hexagonal Sn3Pt2 (P63/mmc), Lu at the Sn position (Lu(Sn)) (10-fold site), dopant: Lu, 4.17%
functional: GGA-PBEsol
density of states N(E) averaged over approximately E_F ± 0.4 eV: 0.328 states/eV per atom

monoclinic AlPt5 (C2/m)
functional: GGA-PBEsol
volume per atom: 15 A^3/atom

tetragonal Zn4MgSe5 (100) surface (I-4), 13.5-Å-thick slab
functional: r²SCAN
ionisation energy: 6.0 eV

tetragonal ScY2Mg (110) surface (P4/mmm), 7.4-Å-thick slab
functional: DFT-LDA
theoretical E_gap: 0.0 eV